Task: estimate the DFT (r2SCAN) result for Li2NbS3 (space group P-1).
Answer: distance to the next valence band 0.74 eV

Task: estimate the r2SCAN+rVV10 result for TlTbCdCl6 (space group P-31c).
Answer: distance to the next valence band 0.33 eV